DFT results

The (1 0 0) facet of Al2PAs (Pca21) (thickness t = 13.6 Å) was studied in SCAN, where its ionization energy equals 5.71 eV.

The (1 0 0) facet of Hf4TiN5 (I4/m) (thickness t = 14.1 Å) was studied in PET-OMAD-S (machine-learned potential), where its surface energy σ equals 1.99 J/m^2.

Within r2SCAN meta-GGA, Ba2Sr2Se3Te (I4/mmm) is found to have an isotropic shear modulus μ (Hill approximation) of 23.69 GPa, a Young's modulus E in the Hill approximation of 58.94 GPa, a c11 of 87.10 GPa, a c12 of 12.46 GPa, a c13 of 13.46 GPa and a c33 of 92.90 GPa.

Within vdW-DF-C09, Zr3TiS4Se4 (Cm) (remark: doubtful: the gap is so narrow that the bands may be inverted) is found to have a hole effective mass (harmonic mean over directions) of 0.249 m0.

BaLaAgS3 (P21/m) was studied in GGA-PBEsol, where its calculated max. energy gap near E_F equals 1.337 eV and its calculated gap between the highest occupied and lowest unoccupied levels equals 1.337 eV.

Within r2SCAN meta-GGA, the (10-10) facet of Ru3Co2 (P-3m1) (thickness t = 4.6 Å) is found to have a net magnetic moment μ of 1.02 μB/atom.

Within BEEF-vdW, neutral Ni on the B site (NiB) in YNi3AlB (P6/mmm) (36-site supercell) is found to have an electronic density of states near the Fermi level (within about 0.4 eV) of 0.586 states/eV per atom.

Within r2SCAN meta-GGA, a neutral La vacancy (VLa) in SrLaPt2P2 (P-3m1) (24-site supercell) is found to have an electronic density of states near the Fermi level (within about 0.4 eV) of 0.573 states/eV per atom.